Simulation summary

With r²SCAN, we obtain for Ca2NiAg [Imma] a magnetic moment of 0.00 μB per atom. Calculations on MoF5 [C2/m, no. 12] with r2SCAN+U+rVV10 yield a magnetic moment of 0.00 μB per atom.